First-principles data

With transition-state theory on r2SCAN+rVV10, we obtain for the etch step *NH + HCl(g) → Cl (on 1 Al) + *NH-H (HCl splitting its H-Cl bond) on AlN(10-10), with one F on each top Al and one H on each top N (0.93 nm² cell) (remark: not checked against measurements) a log10 of the forward rate per vacant site (s⁻¹) from the gas at a reactant partial pressure of 1 Torr and 25 °C of -28.2, a log10 of the forward rate per vacant site (s⁻¹) from the gas at a reactant partial pressure of 1 Torr and 250 °C of -15.3, a log10 of the forward rate per vacant site (s⁻¹) from the gas at a reactant partial pressure of 1 Torr and 600 °C of -8.3, a log₁₀ of the surface reaction rate constant k (s⁻¹) from the adsorbed state at 25 °C of -25.6, a log₁₀ of the surface reaction rate constant k (s⁻¹) from the adsorbed state at 250 °C of -9.9 and a log₁₀ of the surface reaction rate constant k (s⁻¹) from the adsorbed state at 600 °C of -1.6.

Calculations on the reaction In(CH3)3(g) → In(CH3)2* + CH3* (dissociative adsorption) at two atoms of one trimer (bare As and bare As) on bare (111)B face of InAs reconstructed with 2×2 periodicity (1.92 nm² cell) with transition-state theory on ωB97M-V//r2SCAN+rVV10 (remark: r2SCAN+rVV10 missed its lab check on barriers) yield a log10 of the rate in s⁻¹ per unoccupied site for gas-phase reactant at 1 Torr crossing the barrier at 400 °C of -5.7, a log10 of the rate in s⁻¹ per unoccupied site for gas-phase reactant at 1 Torr crossing the barrier at 550 °C of -4.5, a log10 of the rate in s⁻¹ per unoccupied site for gas-phase reactant at 1 Torr crossing the barrier at 700 °C of -3.7, a log10 k (s⁻¹) for barrier crossing from the adsorbed state, 400 °C of 1.8, a log10 k (s⁻¹) for barrier crossing from the adsorbed state, 550 °C of 3.7 and a log10 k (s⁻¹) for barrier crossing from the adsorbed state, 700 °C of 5.1.

With transition-state theory on rev-vdW-DF2//r2SCAN+rVV10, we obtain for the etch step (*GeH)(*Si)2Si(OH) + HCl(g) → (*GeH)(*Si)SiCl(OH) + *SiH (HCl breaking the Si-Si back bond) on Si0.5Ge0.5(100), with OH on each dimer's Si and H on its Ge, on alternate sides of the row (at a site where one Si atom starts bonded to O at 1.66, Si at 2.35, Si at 2.37, Ge at 2.47 Å, 1.22 nm² cell) (remark: r2SCAN+rVV10 missed its lab check on barriers; a lower path may exist; one random arrangement of the alloy) a base-10 logarithm of the forward rate per unoccupied site in s⁻¹, from the gas at 1 Torr, 25 °C of -13.4, a base-10 logarithm of the forward rate per unoccupied site in s⁻¹, from the gas at 1 Torr, 250 °C of -6.5, a base-10 logarithm of the forward rate per unoccupied site in s⁻¹, from the gas at 1 Torr, 600 °C of -2.7, a log10 k (k in s⁻¹) at 25 °C, starting from the adsorbed state of -10.7, a log10 k (k in s⁻¹) at 250 °C, starting from the adsorbed state of -0.7 and a log10 k (k in s⁻¹) at 600 °C, starting from the adsorbed state of 4.6.

Calculations on the reaction SiF4(g) → SiF3* + F* (dissociative adsorption) at the two atoms of one dimer (bare Ge and bare Ge) on otherwise H-passivated Ge(001)-2×1 surface (2.56 nm² cell) with transition-state theory on rev-vdW-DF2//r2SCAN+rVV10 (remark: r2SCAN+rVV10 missed its lab check on barriers) yield a log10 of the rate in s⁻¹ per unoccupied site for gas-phase reactant at 1 Torr crossing the barrier at 300 °C of -3.2, a log10 of the rate in s⁻¹ per unoccupied site for gas-phase reactant at 1 Torr crossing the barrier at 400 °C of -2.4, a log10 of the rate in s⁻¹ per unoccupied site for gas-phase reactant at 1 Torr crossing the barrier at 500 °C of -1.9, a log10 k (s⁻¹) for barrier crossing from the adsorbed state, 300 °C of 5.2, a log10 k (s⁻¹) for barrier crossing from the adsorbed state, 400 °C of 6.1 and a log10 k (s⁻¹) for barrier crossing from the adsorbed state, 500 °C of 6.8.

Calculations on the reaction SiH2Cl2(g) → SiH2Cl* + Cl* (dissociative adsorption; SiH2Cl goes to the P atom and Cl to the Ge atom) at the two atoms of one dimer (bare Ge and bare P) on otherwise H-passivated Ge(001)-2×1 surface (2.56 nm² cell) with transition-state theory on HSE06-D3(BJ)//r2SCAN+rVV10 (remark: r2SCAN+rVV10 missed its lab check on barriers) yield a log10 of the rate in s⁻¹ per unoccupied site for gas-phase reactant at 1 Torr crossing the barrier at 300 °C of 2.0, a log10 of the rate in s⁻¹ per unoccupied site for gas-phase reactant at 1 Torr crossing the barrier at 400 °C of 1.9, a log10 of the rate in s⁻¹ per unoccupied site for gas-phase reactant at 1 Torr crossing the barrier at 500 °C of 1.9, a log10 k (s⁻¹) for barrier crossing from the adsorbed state, 300 °C of 8.5, a log10 k (s⁻¹) for barrier crossing from the adsorbed state, 400 °C of 9.0 and a log10 k (s⁻¹) for barrier crossing from the adsorbed state, 500 °C of 9.4.

Calculations on the etch step (*O)3Si(CH3) + HCl(g) → (*O)2SiCl(CH3) + *OH (HCl breaking the Si-O back bond) on α-cristobalite SiO$_{2}$(101) with 4.9 Si-CH$_{3}$ per nm² (1.63 nm² cell) with transition-state theory on RPBE//r2SCAN+rVV10 (remark: r2SCAN+rVV10 missed its lab check on barriers) yield a log10 of the forward rate per vacant site (s⁻¹) from the gas at a reactant partial pressure of 1 Torr and 25 °C of -29.6, a log10 of the forward rate per vacant site (s⁻¹) from the gas at a reactant partial pressure of 1 Torr and 250 °C of -15.9 and a log10 of the forward rate per vacant site (s⁻¹) from the gas at a reactant partial pressure of 1 Torr and 600 °C of -8.6.

With transition-state theory on RPBE//r2SCAN+rVV10, we obtain for the ligand transfer F* + SiCl3(CH3) → Cl* + SiFCl2(CH3), which hands Cl to a top Li atom (originally bonded to 5 F) on LiF(100) facet (1.18 nm² cell) (remark: r2SCAN+rVV10 missed its lab check on barriers; a lower path may exist) a base-10 logarithm of the forward rate per unoccupied site in s⁻¹, from the gas at 1 Torr, 150 °C of -14.5, a base-10 logarithm of the forward rate per unoccupied site in s⁻¹, from the gas at 1 Torr, 250 °C of -11.4 and a base-10 logarithm of the forward rate per unoccupied site in s⁻¹, from the gas at 1 Torr, 350 °C of -9.4.

Calculations on the etch step (*Si)(*SiF)2SiF + HCl(g) → (*Si)(*SiF)SiClF + *SiHF (HCl breaking the Si-Si chain bond) on F/Si(110) at a coverage of one F on every top-layer Si atom (1.25 nm² cell) with transition-state theory on HSE06-D3(BJ)//r2SCAN+rVV10 with a CCSD(T) cluster correction (remark: r2SCAN+rVV10 missed its lab check on barriers) yield a log10 of the forward rate per vacant site (s⁻¹) from the gas at a reactant partial pressure of 1 Torr and 25 °C of -32.4, a log10 of the forward rate per vacant site (s⁻¹) from the gas at a reactant partial pressure of 1 Torr and 250 °C of -17.3, a log10 of the forward rate per vacant site (s⁻¹) from the gas at a reactant partial pressure of 1 Torr and 600 °C of -9.1 and a log₁₀ of the surface reaction rate constant k (s⁻¹) from the adsorbed state at 25 °C of -25.5.

With transition-state theory on RPBE//r2SCAN+rVV10, we obtain for the etch step CF4(g) → CF3 (on 1 Ag) + F (on 3 Ag) (CF4 breaking its C-F bond) on bare Ag(111) surface (1.15 nm² cell) (remark: not checked against measurements) a base-10 logarithm of the forward rate per unoccupied site in s⁻¹, from the gas at 1 Torr, 25 °C of -33.5, a base-10 logarithm of the forward rate per unoccupied site in s⁻¹, from the gas at 1 Torr, 250 °C of -17.2 and a base-10 logarithm of the forward rate per unoccupied site in s⁻¹, from the gas at 1 Torr, 600 °C of -8.3.

Calculations on the etch step (*C)2(*CH)CH + HCl(g) → (*C)(*CH)CHCl + *CH (HCl breaking the C-C back bond) on diamond(100)-(2×1), with one H on each dimer atom (1.01 nm² cell) with transition-state theory on r2SCAN+rVV10 (remark: this method missed its lab check on barriers) yield a log10 of the forward rate per vacant site (s⁻¹) from the gas at a reactant partial pressure of 1 Torr and 25 °C of -63.1, a log10 of the forward rate per vacant site (s⁻¹) from the gas at a reactant partial pressure of 1 Torr and 250 °C of -34.9, a log10 of the forward rate per vacant site (s⁻¹) from the gas at a reactant partial pressure of 1 Torr and 600 °C of -19.9, a log₁₀ of the surface reaction rate constant k (s⁻¹) from the adsorbed state at 25 °C of -57.0 and a log₁₀ of the surface reaction rate constant k (s⁻¹) from the adsorbed state at 250 °C of -28.1.

Calculations on the reaction Sb(CH3)3(g) → Sb(CH3)2* + CH3* (dissociative adsorption; Sb(CH3)2 goes to the P atom and CH3 to the In atom) at two bonded surface atoms (bare In and bare P) on pristine InP(110) (1.47 nm² cell) with transition-state theory on rev-vdW-DF2//r2SCAN+rVV10 (remark: r2SCAN+rVV10 missed its lab check on barriers; a higher saddle may lie on the way) yield a log10 of the gas-surface reaction rate per available site (s⁻¹) at a reactant partial pressure of 1 Torr and 400 °C of -5.7, a log10 of the gas-surface reaction rate per available site (s⁻¹) at a reactant partial pressure of 1 Torr and 550 °C of -4.5, a log10 of the gas-surface reaction rate per available site (s⁻¹) at a reactant partial pressure of 1 Torr and 700 °C of -3.6, a log10 k for the surface reaction of the adsorbed reactant (k in s⁻¹, 400 °C) of -1.0, a log10 k for the surface reaction of the adsorbed reactant (k in s⁻¹, 550 °C) of 1.4 and a log10 k for the surface reaction of the adsorbed reactant (k in s⁻¹, 700 °C) of 3.0.

With transition-state theory on r2SCAN+rVV10, we obtain for the reaction NH3(g) → NH2* + H* (dissociative adsorption; NH2 goes to the In rest atom and H to the In adatom) at an adatom and the nearest rest atom (bare In and bare In) on clean InN(0001)-2×2 with In adatoms (1.30 nm² cell) (remark: this method missed its lab check on barriers; the path was followed in a higher electronic state) a log10 of the rate in s⁻¹ per unoccupied site for gas-phase reactant at 1 Torr crossing the barrier at 400 °C of 2.3, a log10 of the rate in s⁻¹ per unoccupied site for gas-phase reactant at 1 Torr crossing the barrier at 550 °C of 2.4, a log10 of the rate in s⁻¹ per unoccupied site for gas-phase reactant at 1 Torr crossing the barrier at 700 °C of 2.5, a log10 k (s⁻¹) for barrier crossing from the adsorbed state, 400 °C of 2.5, a log10 k (s⁻¹) for barrier crossing from the adsorbed state, 550 °C of 4.3 and a log10 k (s⁻¹) for barrier crossing from the adsorbed state, 700 °C of 5.6.

With transition-state theory on r2SCAN+rVV10, we obtain for the etch step CF3I(g) → CF3 (on 1 O) + I (on 1 Al), with the surface's O-Al and O-Al formed (CF3I breaking its C-I bond) on bare α-Al2O3(0001) (1.37 nm² cell) (remark: not checked against measurements; the saddle may be that of another motion) a log10 of the forward rate per vacant site (s⁻¹) from the gas at a reactant partial pressure of 1 Torr and 25 °C of -21.9, a log10 of the forward rate per vacant site (s⁻¹) from the gas at a reactant partial pressure of 1 Torr and 250 °C of -11.8, a log10 of the forward rate per vacant site (s⁻¹) from the gas at a reactant partial pressure of 1 Torr and 600 °C of -6.3, a log₁₀ of the surface reaction rate constant k (s⁻¹) from the adsorbed state at 25 °C of -20.6, a log₁₀ of the surface reaction rate constant k (s⁻¹) from the adsorbed state at 250 °C of -6.3 and a log₁₀ of the surface reaction rate constant k (s⁻¹) from the adsorbed state at 600 °C of 1.3.

With transition-state theory on r2SCAN+rVV10, we obtain for the reaction H(g) + SiH2Cl* → SiH2* + HCl(g) (abstraction by a radical) at a surface C atom at a step's edge on H-covered 4H-SiC(0001) with bilayer steps, apart from the reacting sites (a neighbouring C bears H, 2.62 nm² cell) (remark: this method missed its lab check on barriers) a log10 of the rate in s⁻¹ per unoccupied site for gas-phase reactant at 1 Torr crossing the barrier at 1100 °C of 4.3, a log10 of the rate in s⁻¹ per unoccupied site for gas-phase reactant at 1 Torr crossing the barrier at 1350 °C of 4.5 and a log10 of the rate in s⁻¹ per unoccupied site for gas-phase reactant at 1 Torr crossing the barrier at 1600 °C of 4.7.

With transition-state theory on rev-vdW-DF2//r2SCAN+rVV10, we obtain for the reaction PH3(g) + CH3* → PH2* + CH4(g) (exchange with a surface group; the molecule's H atom bonds to the surface group's C atom, and the rest of the molecule stays on the surface) at a surface Ga atom on otherwise clean GaAs(111)A (2×2) (a neighbouring As bears H, 1.66 nm² cell) (remark: not checked against measurements) a log10 of the rate in s⁻¹ per unoccupied site for gas-phase reactant at 1 Torr crossing the barrier at 400 °C of -2.6, a log10 of the rate in s⁻¹ per unoccupied site for gas-phase reactant at 1 Torr crossing the barrier at 550 °C of -1.7, a log10 of the rate in s⁻¹ per unoccupied site for gas-phase reactant at 1 Torr crossing the barrier at 700 °C of -1.1, a log10 k (s⁻¹) for barrier crossing from the adsorbed state, 400 °C of 4.0, a log10 k (s⁻¹) for barrier crossing from the adsorbed state, 550 °C of 5.4 and a log10 k (s⁻¹) for barrier crossing from the adsorbed state, 700 °C of 6.4.

With transition-state theory on r2SCAN+rVV10, we obtain for the etch step CF4(g) → CF (on 3 Nb) + 3 F (each on 3 Nb) (CF4 breaking its C-F bond) on bare Nb(110) surface (1.23 nm² cell) (remark: not checked against measurements) a base-10 logarithm of the forward rate per unoccupied site in s⁻¹, from the gas at 1 Torr, 25 °C of -8.5, a base-10 logarithm of the forward rate per unoccupied site in s⁻¹, from the gas at 1 Torr, 250 °C of -3.3, a base-10 logarithm of the forward rate per unoccupied site in s⁻¹, from the gas at 1 Torr, 600 °C of -0.3, a log10 k (k in s⁻¹) at 25 °C, starting from the adsorbed state of -1.2 and a log10 k (k in s⁻¹) at 250 °C, starting from the adsorbed state of 4.8.

Calculations on the etch step SF4(g) → F (on 1 Zn) + SF3 (on 1 S and 1 Zn) (SF4 breaking its S-F bond) on bare zinc-blende ZnS(110) (1.22 nm² cell) with transition-state theory on ωB97M-V//r2SCAN+rVV10 (remark: not checked against measurements) yield a base-10 logarithm of the forward rate per unoccupied site in s⁻¹, from the gas at 1 Torr, 25 °C of -16.2, a base-10 logarithm of the forward rate per unoccupied site in s⁻¹, from the gas at 1 Torr, 250 °C of -8.8, a base-10 logarithm of the forward rate per unoccupied site in s⁻¹, from the gas at 1 Torr, 600 °C of -4.6, a log10 k (k in s⁻¹) at 25 °C, starting from the adsorbed state of -14.2, a log10 k (k in s⁻¹) at 250 °C, starting from the adsorbed state of -2.8 and a log10 k (k in s⁻¹) at 600 °C, starting from the adsorbed state of 3.3.

Calculations on the ligand transfer F* + GeCl4 → Cl* + GeFCl3, which hands Cl to a top Hf atom (originally bonded to 5 F and 1 O) on am-HfO$_{2}$ with 6.7 F per nm² of surface (1.19 nm² cell) with transition-state theory on RPBE//r2SCAN+rVV10 (remark: r2SCAN+rVV10 missed its lab check on barriers; one patch of a glass that a learned potential made; the barrier may be largely the molecule's release from another site; the surface is metastable, as it has a lower form) yield a base-10 logarithm of the forward rate per unoccupied site in s⁻¹, from the gas at 1 Torr, 150 °C of -11.8, a base-10 logarithm of the forward rate per unoccupied site in s⁻¹, from the gas at 1 Torr, 250 °C of -9.5 and a base-10 logarithm of the forward rate per unoccupied site in s⁻¹, from the gas at 1 Torr, 350 °C of -7.9.

With transition-state theory on RPBE//r2SCAN+rVV10, we obtain for the reaction Ge2H6(g) → Ge2H5* + H* (dissociative adsorption; Ge2H5 goes to the Sn atom and H to the Ge atom) at neighbouring atoms of two dimers in one row (bare Ge and bare Sn) on clean Ge(001)-2×1 (2.56 nm² cell) (remark: r2SCAN+rVV10 missed its lab check on barriers) a log10 of the rate in s⁻¹ per unoccupied site for gas-phase reactant at 1 Torr crossing the barrier at 300 °C of -5.4, a log10 of the rate in s⁻¹ per unoccupied site for gas-phase reactant at 1 Torr crossing the barrier at 400 °C of -4.4 and a log10 of the rate in s⁻¹ per unoccupied site for gas-phase reactant at 1 Torr crossing the barrier at 500 °C of -3.6.

With transition-state theory on HSE06-D3(BJ)//r2SCAN+rVV10, we obtain for the etch step *GaBr + HBr(g) → *GaBr-Br + H (on 1 Sb), where Br is shared with Ga (HBr splitting its H-Br bond; once the site has reacted with 1 HBr) on bare GaSb(110) (1.58 nm² cell) (remark: not checked against measurements; a barrierless path may exist; a higher saddle may lie on the way; the molecule first splits at other atoms; the saddle covers only a later part of the step) a log10 of the forward rate per vacant site (s⁻¹) from the gas at a reactant partial pressure of 1 Torr and 250 °C of 4.4, a log10 of the forward rate per vacant site (s⁻¹) from the gas at a reactant partial pressure of 1 Torr and 600 °C of 3.8, a decadic logarithm of the rate coefficient in s⁻¹ for passage over the barrier from the path's initial configuration at 25 °C of -4.9, a decadic logarithm of the rate coefficient in s⁻¹ for passage over the barrier from the path's initial configuration at 250 °C of 2.6 and a decadic logarithm of the rate coefficient in s⁻¹ for passage over the barrier from the path's initial configuration at 600 °C of 6.6.

With transition-state theory on HSE06-D3(BJ)//r2SCAN+rVV10, we obtain for the etch step (*NH)2(*O)SiF + HF(g) → (*NH)(*O)SiF2 + *NH2 (HF breaking the Si-N back bond, with a neighbouring group of the surface as the proton's relay) on amorphous Si2N2O with 1.7 NH2, 3.4 OH and 3.4 NH per nm² (at a site where one Si atom starts bonded to F at 1.59, O at 1.64, N at 1.69, N at 1.71 Å, 1.18 nm² cell) (remark: r2SCAN+rVV10 missed its lab check on barriers; its edge-sharing tetrahedra may be unusually reactive; one patch of a glass that a learned potential made; one site of one small amorphous model; the surface is metastable, as it has a lower form) a base-10 logarithm of the forward rate per unoccupied site in s⁻¹, from the gas at 1 Torr, 250 °C of -3.6, a base-10 logarithm of the forward rate per unoccupied site in s⁻¹, from the gas at 1 Torr, 600 °C of -1.3, a log10 k (k in s⁻¹) at 25 °C, starting from the adsorbed state of -12.1, a log10 k (k in s⁻¹) at 250 °C, starting from the adsorbed state of -1.5 and a log10 k (k in s⁻¹) at 600 °C, starting from the adsorbed state of 4.0.

Calculations on the ligand transfer Cl* + HBr → Br* + HCl, which hands Br to a top Cu atom (originally bonded to 3 Cl) on CuCl(110) (1.60 nm² cell) with transition-state theory on r2SCAN+rVV10 (remark: this method missed its lab check on barriers; a lower path may exist; the whole slab distorted, so it may not be the real surface) yield a base-10 logarithm of the forward rate per unoccupied site in s⁻¹, from the gas at 1 Torr, 150 °C of 2.1, a base-10 logarithm of the forward rate per unoccupied site in s⁻¹, from the gas at 1 Torr, 250 °C of 2.1, a base-10 logarithm of the forward rate per unoccupied site in s⁻¹, from the gas at 1 Torr, 350 °C of 2.1, a log10 k (k in s⁻¹) at 150 °C, starting from the adsorbed state of 7.8, a log10 k (k in s⁻¹) at 250 °C, starting from the adsorbed state of 8.6 and a log10 k (k in s⁻¹) at 350 °C, starting from the adsorbed state of 9.1.